Relaxed structures from a DFT study of interstitial Zn at the Al core of the 30° Shockley partial in AlAs (F-43m)

They can include metastable forms and reference structures, such as a clean host or a free molecule. Learned potentials proposed many of the starting structures, and made any amorphous part.

The defect in the dipole's cell (Al288As288Zn, charge +2), relaxed in r2SCAN:
577
Lattice="21.4726 -19.6914 0.9582 20.3661 19.6914 -0.876 0 0 16.0645" pbc="T T T"
As 12.511 9.415 -0.377
Al 14.847 10.226 -0.261
Al 28.766 10.235 -0.32
As 17.215 6.139 -0.209
As 24.182 6.131 -0.177
Al 19.537 6.95 -0.176
Al 26.488 6.954 -0.231
As 19.511 9.408 -0.192
As 26.462 9.405 -0.238
Al 21.83 10.223 -0.186
As 14.873 12.696 -0.24
As 21.833 12.681 -0.153
Al 17.21 13.505 -0.162
Al 24.147 13.499 -0.182
Al 24.245 3.677 -0.115
As 17.273 15.968 -0.075
As 24.17 15.957 -0.107
Al 19.609 16.805 -0.052
Al 15.238 0.415 0.037
Al 22.066 0.399 0.031
As 12.993 -0.462 0.124
Zn 32.569 0.924 0.148
Al 26.891 -2.876 0.234
Al 13.015 -2.924 0.277
As 29.336 -6.96 0.384
As 31.677 -3.606 0.376
Al 10.743 -6.307 0.459
Al 31.663 -6.105 0.474
As 10.778 -3.897 0.466
As 8.401 -7.017 0.587
Al 6.102 -2.9 0.705
Al 34.037 -2.881 0.817
As 6.148 -0.428 0.843
Al 3.911 0.444 0.947
As 41.26 -0.42 1.051
Al 38.962 0.416 1.109
As 4.236 2.886 1.2
As 34.298 -0.437 1.336
Al 6.597 3.685 1.268
As 6.652 6.145 1.37
Al 34.577 3.76 1.465
As 34.585 6.199 1.5
As 32.254 3.003 1.639
Al 8.999 6.929 1.552
Al 11.344 10.255 1.608
As 11.438 2.817 1.661
As 13.704 6.136 1.705
Al 29.942 7.017 1.656
As 29.937 9.457 1.674
As 9.595 -0.615 1.751
Al 13.761 3.677 1.78
Al 27.715 3.686 1.821
As 20.704 6.132 1.84
As 27.659 6.142 1.768
Al 23.018 6.949 1.83
Al 16.035 6.951 1.784
As 16.02 9.412 1.758
As 22.989 9.405 1.818
Al 18.348 10.225 1.813
Al 25.302 10.221 1.778
As 18.364 12.686 1.846
As 25.296 12.675 1.809
As 30.134 -0.419 1.936
As 18.456 2.86 1.89
As 25.419 2.856 1.896
Al 20.771 3.676 1.904
Al 20.688 13.507 1.864
As 20.74 15.969 1.947
Al 23.06 16.804 1.927
As 23.249 -0.426 2.048
Al 25.545 0.402 2.024
As 16.307 -0.416 2.1
Al 11.785 0.403 2.051
Al 18.61 0.408 2.055
As 18.745 -16.816 2.192
Al 21.071 -15.985 2.157
As 21.14 -13.527 2.239
Al 23.467 -12.708 2.249
Al 21.137 -6.151 2.249
As 21.076 -3.695 2.18
Al 16.438 -2.872 2.207
Al 23.39 -2.88 2.187
Al 16.533 -12.685 2.298
As 16.53 -10.235 2.325
As 23.49 -10.248 2.279
Al 18.846 -9.421 2.281
Al 25.818 -9.435 2.323
As 18.82 -6.965 2.265
As 25.812 -6.972 2.296
Al 14.181 -6.163 2.346
As 14.139 -3.706 2.304
As 28.1 -3.688 2.277
Al 30.422 -2.845 2.325
Al 28.139 -6.155 2.368
Al 9.563 -3.016 2.391
As 30.494 -10.282 2.467
Al 11.892 -9.445 2.459
As 11.879 -7.001 2.492
As 32.838 -6.95 2.514
Al 7.238 -6.206 2.606
Al 32.223 0.636 2.637
Al 35.185 -6.178 2.723
As 7.252 -3.756 2.662
Al 7.498 0.415 2.73
As 35.245 -3.708 2.811
Al 37.603 -2.897 2.903
As 2.842 -0.424 2.962
Al 0.555 0.421 3.014
As 37.842 -0.439 3.118
Al 35.583 0.415 3.298
As 7.817 2.823 3.261
As 35.676 2.883 3.449
Al 33.436 7.001 3.532
Al 10.187 3.588 3.603
As 10.179 6.072 3.588
As 31.11 6.235 3.646
As 12.511 9.412 3.638
Al 31.11 3.806 3.712
Al 12.509 6.933 3.691
Al 28.773 10.251 3.693
As 14.94 2.855 3.828
As 28.872 2.851 3.831
As 17.207 6.132 3.807
As 24.187 6.136 3.836
Al 19.532 6.948 3.839
Al 26.492 6.961 3.778
As 19.511 9.408 3.823
As 26.468 9.415 3.775
Al 14.848 10.22 3.757
Al 21.831 10.227 3.828
As 14.873 12.687 3.781
Al 24.16 13.511 3.832
As 21.947 2.856 3.92
Al 17.27 3.674 3.878
Al 24.25 3.68 3.894
As 21.843 12.689 3.862
Al 17.207 13.499 3.859
As 24.215 15.975 3.906
Al 22.093 0.403 4.045
Al 28.996 0.384 3.985
As 17.267 15.962 3.95
Al 19.6 16.798 3.97
As 19.797 -0.42 4.058
As 26.702 -0.429 4.057
Al 15.081 0.407 4.073
As 22.22 -16.81 4.157
Al 17.624 -15.978 4.225
Al 24.554 -15.982 4.171
As 17.607 -3.697 4.211
As 24.574 -3.7 4.215
Al 19.912 -2.875 4.18
As 12.745 -0.429 4.187
As 17.673 -13.52 4.293
As 24.626 -13.523 4.26
Al 19.992 -12.699 4.256
Al 26.961 -12.711 4.326
As 20.002 -10.241 4.286
As 26.995 -10.244 4.344
Al 15.376 -9.425 4.345
Al 22.324 -9.426 4.283
As 15.353 -6.975 4.337
As 22.306 -6.968 4.265
Al 17.662 -6.152 4.275
Al 24.63 -6.159 4.29
Al 12.956 -2.883 4.296
Al 26.891 -2.879 4.252
As 13.068 -10.254 4.433
As 29.345 -6.951 4.399
As 31.71 -3.591 4.394
Al 29.33 -9.433 4.45
Al 10.687 -6.145 4.482
Al 31.674 -6.094 4.49
As 10.643 -3.656 4.496
As 8.392 -6.991 4.603
Al 6.172 -2.898 4.715
Al 34.09 -2.875 4.826
As 6.433 -0.432 4.81
Al 4.093 0.414 4.936
As 41.243 -0.43 5.085
Al 38.967 0.417 5.152
Al 32.299 0.673 5.163
As 4.264 2.87 5.206
As 34.447 -0.455 5.293
Al 6.614 3.674 5.266
As 6.661 6.139 5.373
Al 34.593 3.79 5.481
As 34.601 6.224 5.526
Al 9.003 6.929 5.561
Al 11.345 10.254 5.622
As 11.394 2.787 5.702
As 32.295 3.043 5.69
As 13.692 6.117 5.725
Al 29.943 7.017 5.669
As 29.936 9.457 5.684
Al 13.737 3.651 5.806
Al 27.699 3.695 5.824
As 27.656 6.149 5.78
Al 16.027 6.939 5.802
Al 23.015 6.95 5.84
As 16.017 9.402 5.776
As 22.986 9.405 5.832
Al 18.346 10.219 5.83
Al 25.298 10.219 5.79
As 25.29 12.672 5.828
As 18.457 2.86 5.901
As 25.409 2.858 5.911
Al 20.769 3.678 5.913
As 20.702 6.133 5.853
As 18.367 12.681 5.863
Al 20.69 13.505 5.879
Al 23.067 16.808 5.931
As 30.249 -0.381 6.025
Al 18.616 0.408 6.035
Al 25.544 0.405 6.048
As 20.747 15.966 5.959
As 16.322 -0.423 6.051
As 23.248 -0.424 6.074
As 18.761 -16.813 6.215
Al 21.081 -15.979 6.179
As 21.079 -3.692 6.203
Al 16.437 -2.877 6.206
Al 23.393 -2.878 6.205
As 21.144 -13.521 6.257
Al 16.547 -12.671 6.317
Al 23.468 -12.698 6.267
As 16.536 -10.223 6.348
As 23.493 -10.238 6.295
Al 18.852 -9.413 6.3
Al 25.822 -9.428 6.342
As 18.823 -6.959 6.287
As 25.819 -6.964 6.312
Al 14.184 -6.169 6.344
Al 21.14 -6.148 6.268
As 14.139 -3.714 6.281
As 28.119 -3.677 6.289
Al 30.444 -2.828 6.334
Al 11.656 0.389 6.269
Al 11.892 -9.449 6.438
As 11.881 -7.006 6.436
Al 28.147 -6.146 6.382
As 30.495 -10.282 6.48
As 32.839 -6.953 6.529
Al 7.23 -6.212 6.632
Al 9.535 -3.011 6.628
Al 35.186 -6.186 6.744
As 7.229 -3.768 6.716
As 35.248 -3.72 6.836
Al 37.602 -2.896 6.929
As 2.876 -0.417 6.916
Al 0.583 0.421 7
Al 7.366 0.439 6.954
As 37.836 -0.436 7.161
As 9.538 -0.606 7.252
Al 35.578 0.447 7.26
As 7.778 2.858 7.298
As 35.698 2.898 7.455
Al 33.43 7.032 7.545
Al 10.164 3.606 7.633
As 10.171 6.084 7.606
Al 31.096 3.817 7.668
As 31.109 6.247 7.669
Al 12.505 6.935 7.707
As 12.512 9.412 7.653
Al 28.76 10.245 7.702
As 14.963 2.857 7.841
As 28.853 2.897 7.845
As 17.214 6.14 7.824
As 24.176 6.135 7.849
Al 26.48 6.961 7.789
As 19.511 9.407 7.841
As 26.459 9.411 7.788
Al 14.849 10.218 7.775
Al 21.83 10.222 7.846
As 14.878 12.685 7.8
Al 24.147 13.498 7.85
As 21.931 2.855 7.933
Al 17.282 3.685 7.891
Al 24.232 3.682 7.905
Al 19.537 6.95 7.856
As 21.834 12.68 7.881
Al 17.212 13.499 7.875
As 24.17 15.956 7.927
Al 29.017 0.452 7.975
As 17.279 15.962 7.967
Al 19.615 16.801 7.987
As 19.753 -0.417 8.075
As 26.737 -0.417 8.066
Al 15.236 0.415 8.068
Al 22.057 0.401 8.056
As 22.233 -16.811 8.172
Al 17.644 -15.971 8.244
Al 24.567 -15.984 8.179
As 17.589 -3.689 8.229
As 24.586 -3.692 8.23
Al 19.898 -2.871 8.195
As 12.992 -0.461 8.155
As 17.681 -13.515 8.311
As 24.631 -13.525 8.269
Al 19.999 -12.695 8.275
Al 26.967 -12.722 8.337
As 20.009 -10.238 8.303
Al 22.33 -9.422 8.301
As 22.314 -6.964 8.281
Al 24.636 -6.152 8.306
Al 17.652 -6.145 8.292
Al 13.014 -2.923 8.308
Al 26.906 -2.873 8.262
As 26.995 -10.253 8.359
Al 15.368 -9.413 8.363
As 15.339 -6.96 8.357
As 29.339 -6.959 8.416
As 31.69 -3.617 8.409
As 13.049 -10.215 8.451
Al 29.328 -9.44 8.466
Al 10.742 -6.305 8.49
Al 31.668 -6.115 8.508
As 10.777 -3.896 8.497
As 8.399 -7.009 8.614
Al 6.102 -2.9 8.738
Al 34.052 -2.9 8.828
As 6.151 -0.429 8.879
Al 3.914 0.444 8.987
As 41.288 -0.426 9.098
As 34.309 -0.431 9.186
Al 39 0.416 9.167
As 4.236 2.886 9.235
Al 6.597 3.684 9.301
As 6.652 6.144 9.403
Al 34.607 3.786 9.48
As 34.591 6.22 9.53
Al 32.246 0.679 9.62
Al 8.998 6.927 9.584
Al 11.345 10.248 9.64
As 11.438 2.817 9.693
As 32.278 3.054 9.661
As 13.704 6.136 9.738
Al 29.926 7.049 9.674
As 29.93 9.481 9.698
As 9.597 -0.615 9.784
Al 13.761 3.677 9.813
Al 27.668 3.716 9.84
As 27.645 6.166 9.793
Al 16.036 6.949 9.819
As 16.02 9.411 9.796
As 22.989 9.405 9.85
Al 18.349 10.222 9.848
Al 25.301 10.222 9.809
As 25.297 12.675 9.841
As 18.453 2.86 9.922
As 25.389 2.862 9.918
Al 20.768 3.677 9.934
As 20.703 6.132 9.872
Al 23.016 6.95 9.861
As 18.366 12.684 9.883
Al 20.689 13.504 9.9
As 30.173 -0.416 10.04
Al 25.523 0.409 10.038
As 20.742 15.965 9.986
Al 23.062 16.801 9.963
As 16.304 -0.415 10.131
As 23.235 -0.426 10.069
Al 11.786 0.403 10.083
Al 18.606 0.408 10.085
As 18.771 -16.814 10.235
Al 21.09 -15.981 10.197
As 21.076 -3.693 10.211
Al 16.438 -2.871 10.239
Al 23.39 -2.879 10.216
As 21.148 -13.523 10.274
Al 16.542 -12.675 10.33
Al 23.473 -12.705 10.283
As 23.494 -10.244 10.312
Al 18.85 -9.416 10.313
As 18.822 -6.961 10.296
As 25.816 -6.967 10.329
Al 21.139 -6.149 10.28
As 14.139 -3.704 10.336
As 28.11 -3.681 10.31
As 16.533 -10.226 10.357
Al 25.821 -9.432 10.356
Al 14.181 -6.161 10.378
Al 28.144 -6.152 10.401
Al 9.564 -3.016 10.424
Al 30.445 -2.874 10.366
As 30.493 -10.285 10.499
Al 11.891 -9.438 10.49
As 11.879 -6.996 10.523
As 32.838 -6.96 10.547
Al 7.238 -6.205 10.638
As 7.253 -3.756 10.695
Al 35.182 -6.178 10.754
As 35.235 -3.707 10.841
Al 7.501 0.414 10.765
Al 37.592 -2.895 10.933
As 2.844 -0.426 11.004
As 37.783 -0.429 11.132
Al 0.558 0.419 11.063
Al 35.511 0.444 11.223
As 7.818 2.823 11.295
As 35.677 2.895 11.467
Al 10.188 3.588 11.635
Al 31.046 3.862 11.639
As 10.18 6.072 11.621
Al 33.431 7.007 11.561
As 31.091 6.28 11.659
Al 12.509 6.933 11.725
As 12.511 9.411 11.672
Al 28.771 10.256 11.728
As 28.824 2.897 11.839
As 17.209 6.131 11.842
Al 26.487 6.969 11.813
As 26.467 9.421 11.809
Al 14.845 10.226 11.791
As 14.868 12.697 11.816
As 14.941 2.855 11.861
Al 17.272 3.673 11.913
Al 24.241 3.684 11.929
As 24.184 6.138 11.869
Al 19.534 6.947 11.874
As 19.513 9.406 11.858
Al 21.834 10.225 11.863
As 21.846 12.686 11.897
Al 17.203 13.504 11.89
Al 24.163 13.508 11.866
As 24.218 15.972 11.941
Al 28.929 0.45 11.984
As 21.941 2.856 11.953
As 17.257 15.968 11.981
Al 19.592 16.8 12.002
As 19.792 -0.421 12.088
As 26.667 -0.424 12.062
Al 15.082 0.408 12.107
Al 22.086 0.403 12.072
As 22.224 -16.812 12.201
Al 24.556 -15.983 12.21
As 17.606 -3.697 12.243
As 24.572 -3.698 12.245
Al 19.911 -2.875 12.211
As 12.746 -0.428 12.22
Al 17.628 -15.976 12.254
As 17.672 -13.518 12.325
As 24.625 -13.525 12.295
Al 19.992 -12.698 12.289
As 20.002 -10.24 12.318
Al 22.324 -9.426 12.316
As 22.305 -6.967 12.296
Al 17.662 -6.151 12.307
Al 24.629 -6.158 12.322
Al 12.957 -2.882 12.33
Al 26.889 -2.875 12.28
Al 26.96 -12.714 12.359
As 26.991 -10.248 12.377
Al 15.376 -9.423 12.378
As 15.353 -6.973 12.369
As 29.337 -6.961 12.433
As 31.695 -3.625 12.433
As 13.067 -10.248 12.464
Al 29.326 -9.44 12.483
Al 10.687 -6.143 12.516
Al 31.667 -6.118 12.525
As 10.644 -3.655 12.529
As 8.392 -6.987 12.636
Al 6.175 -2.9 12.749
Al 34.054 -2.867 12.839
As 6.436 -0.434 12.844
Al 4.096 0.411 12.972
As 41.2 -0.426 13.115
As 34.285 -0.413 13.163
Al 38.908 0.414 13.181
As 4.266 2.868 13.242
Al 6.615 3.674 13.3
As 6.661 6.138 13.407
Al 34.55 3.776 13.491
As 32.22 3.097 13.574
As 34.588 6.214 13.553
Al 9.003 6.928 13.594
As 11.395 2.787 13.735
Al 29.941 7.021 13.708
As 29.936 9.459 13.719
Al 11.345 10.253 13.657
Al 13.739 3.652 13.84
As 13.693 6.118 13.759
As 27.652 6.157 13.814
Al 16.027 6.941 13.834
As 16.017 9.406 13.807
Al 25.3 10.217 13.829
As 30.089 -0.437 13.946
Al 32.231 0.697 13.887
As 18.46 2.859 13.936
As 25.403 2.858 13.943
Al 27.688 3.706 13.868
As 20.705 6.131 13.888
Al 23.018 6.948 13.878
As 22.989 9.403 13.867
Al 18.346 10.221 13.861
As 18.365 12.684 13.893
As 25.292 12.669 13.863
Al 20.689 13.506 13.91
Al 20.773 3.676 13.951
As 20.744 15.968 13.989
Al 23.065 16.808 13.962
As 16.324 -0.423 14.085
As 23.236 -0.427 14.101
Al 18.619 0.407 14.07
Al 25.528 0.404 14.075
Al 21.067 -15.984 14.215
As 21.075 -3.695 14.234
Al 16.438 -2.877 14.239
Al 23.389 -2.881 14.237
As 18.742 -16.819 14.251
As 21.135 -13.526 14.29
Al 16.535 -12.678 14.347
Al 23.461 -12.703 14.301
As 23.486 -10.244 14.328
Al 18.847 -9.418 14.332
As 18.82 -6.963 14.319
As 25.808 -6.973 14.345
Al 21.137 -6.151 14.3
As 14.14 -3.714 14.314
As 28.093 -3.694 14.323
Al 11.657 0.389 14.302
As 16.531 -10.228 14.38
Al 25.815 -9.435 14.374
Al 14.185 -6.169 14.378
Al 28.136 -6.16 14.417
Al 30.413 -2.855 14.357
As 30.495 -10.283 14.513
Al 11.892 -9.45 14.473
As 11.882 -7.007 14.469
As 32.837 -6.955 14.566
Al 7.233 -6.216 14.67
Al 9.536 -3.012 14.662
Al 35.176 -6.161 14.774
As 7.231 -3.771 14.751
As 35.221 -3.684 14.864
As 2.862 -0.416 14.944
Al 37.584 -2.885 14.957
Al 0.564 0.419 15.023
Al 7.368 0.439 14.986
As 37.736 -0.423 15.18
As 9.54 -0.606 15.285
Al 35.42 0.391 15.264
As 7.78 2.858 15.331
As 35.625 2.858 15.478
As 10.172 6.086 15.639
Al 33.426 7.021 15.579
Al 10.165 3.607 15.665
Al 31.112 3.797 15.666
As 31.109 6.234 15.702
Al 12.506 6.937 15.741
As 14.964 2.857 15.874
As 28.865 2.877 15.862
Al 17.283 3.685 15.924
Al 28.989 0.423 15.965
As 21.941 2.853 15.972
As 19.76 -0.418 16.111
As 26.706 -0.423 16.093
As 22.226 -16.814 16.204
Al 24.561 -15.986 16.211
Al 19.899 -2.873 16.228
Al 17.589 -15.995 16.27
As 17.66 -13.534 16.341
As 24.627 -13.527 16.301
Al 19.981 -12.708 16.306
As 19.999 -10.248 16.335
Al 22.321 -9.431 16.334
As 22.306 -6.971 16.314
Al 24.629 -6.159 16.339
Al 17.651 -6.147 16.325
As 17.589 -3.69 16.261
As 24.575 -3.699 16.263
Al 26.965 -12.723 16.369
As 26.993 -10.255 16.391
Al 15.366 -9.417 16.395
As 15.338 -6.964 16.389
As 13.049 -10.223 16.484
Al 29.327 -9.441 16.498
